First-principles data

crystal, symmetry, method, DOS within ~0.2 eV of EF [states/eV per atom]
SnP, R3m, v2-sregTM, 0.045